First-principles data

SevenNet-0 (machine-learned potential) gives Ta2AgAl5 in P4/mmm an energy of formation of -0.12 eV per atom.

LDA gives V2Sn in I4/mmm (at 3 GPa) a lowest optical phonon at the zone centre (negative if imaginary) of 184.2 cm⁻¹.